Calculated properties

## Mg1 P2 Sn1 [I-42d], put: Na, on: Mg, density: 19, kelvin: 700, level: hse06-edges
py-sc-fermi, on r2SCAN's energies with HSE06's band edges results
log10 of the free holes per cm³ at 700 K: 10.9
Fermi level at 700 K, above the valence-band top: 1.24 eV